Simulation summary

reaction PhEt* + O* → cyclo[C(CH2CH2)CHCHCHCHCH]* + OH* on Ru(10-15), PhEt: ethylbenzene / rev-vdW-DF2 / r(C···H) of the scissile bond in the transition structure 1.44 Å / H-O bond length in the transition state (forming bond) 1.23 Å / TS imaginary mode frequency with a frozen slab (absolute value) 1353 cm-1 / net charge on the adsorbate at the saddle point (Bader partitioning) -1.01 e / E_ZPE(TS) − E_ZPE(IS) -0.12 eV